According to SevenNet-0 (machine-learned potential), YSn (Cmcm) has a min. optical phonon freq. at Γ (imag. as negative) of 40.67 cm^-1.

At the SevenNet-l3i5 (machine-learned potential) level, BaMoPO6 (P312) (remark: not the ground state) shows a min. optical phonon freq. at Γ (imag. as negative) of 94.63 cm^-1.